DFT-HSE06 run on Sr2SiS4 (P2_1/m, monoclinic) finished: formation energy = -1.71 eV/atom
DFT-r2SCAN run on Ni3Ge4 (C2/m, monoclinic) finished: formation energy = -0.20 eV/atom
rev-vdW-DF2 run on In3Se4 (R-3m, rhombohedral) finished: formation energy = -0.50 eV/atom
vdW-DF-cx run on ordered InTe0.5Se0.5 (P-3m1, trigonal) finished: formation energy = -0.38 eV/atom
HSE06+D3(BJ) run on Nb2Se (P4/nmm, tetragonal) finished: formation energy = -0.67 eV/atom
DFT-PBEsol run on AuIn (P2_1/m, monoclinic) finished: formation energy = -0.24 eV/atom [experiment: AuIn (phase not stated): formation enthalpy = -0.234 eV/atom (298.15 K)]
DFT-HSE06 run on Cu2InAlS2Se2 (P1, triclinic) finished: formation energy = -0.75 eV/atom
RPA@PBEsol run on Rh2CoAs (I4/mmm) (remark: doubtful: it includes the strain energy of another functional's geometry) finished: formation energy = -0.16 eV/atom
DFT-r2SCAN run on Li3TaS3Te (R3m, rhombohedral) finished: formation energy = -1.23 eV/atom
DFT-PBEsol run on TiNi6Ge (P4/mmm, tetragonal) finished: formation energy = -0.43 eV/atom
PET-MAD-S 1.6 (machine-learned potential) run on SnGe4Se2Te3 (R3m, rhombohedral) (remark: doubtful: it relaxed to a cell whose proportions differ from the given one's by over 8%) finished: formation energy = -0.11 eV/atom
r2SCAN+SOC run on V2NbGe2 (P4/mbm, tetragonal) finished: formation energy = -0.31 eV/atom
MS1 run on thortveitite (scandium pyrosilicate) (C2/m, monoclinic) finished: formation energy = -3.32 eV/atom
DFT-r2SCAN run on WAu4 (I4/m) finished: formation energy = 0.45 eV/atom
r2SCAN-L run on Rh3Te4 (C2/m, monoclinic) (remark: doubtful: it includes the strain energy of another functional's geometry) finished: formation energy = -0.38 eV/atom
AM05 run on ordered ZnS0.5Se0.5 (Cm, monoclinic), Cm ordered phase, 61% dissimilar pairs (remark: doubtful: it includes the strain energy of another functional's geometry) finished: formation energy = -0.70 eV/atom
MACE-MPA-0 (machine-learned potential) run on Mg3Co4Ga (P4/mmm, tetragonal) finished: formation energy = 0.05 eV/atom
PBEsol+D3(BJ) run on Mg6SnO8 (Fm-3m, cubic) (remark: doubtful: it includes the strain energy of another functional's geometry) finished: formation energy = -2.61 eV/atom
PET-OMat-S (machine-learned potential) run on TiPd2NiGe2 (P-4m2, tetragonal) finished: formation energy = -0.38 eV/atom
HSE06+D3(BJ) run on Hf3Ti2Se9Te (P3m1) (remark: doubtful: it includes the strain energy of another functional's geometry) finished: formation energy = -1.37 eV/atom
PET-MAD-S 1.6 (machine-learned potential) run on CaAs (P6_3/mmc, hexagonal), initially wurtzite finished: formation energy = -0.76 eV/atom
DFT-PBEsol run on K2VFCl4 (P4/mmm) finished: formation energy = -1.95 eV/atom
DFT-r2SCAN run on Zr3TaSb2As2 (P-6m2) finished: formation energy = -0.87 eV/atom
optPBE-vdW run on Ag2MgSnSe2Te2 (C2, monoclinic) finished: formation energy = -0.39 eV/atom